Calculated properties

With DFT-PBEsol, we obtain for Al2TaAsO8 (Cmmm) a volume of 9.7 Å³/atom.
Calculations on Ca₃Cd₂ (P3̄m1) with optPBE-vdW yield a volume of 33.0 Å³/atom.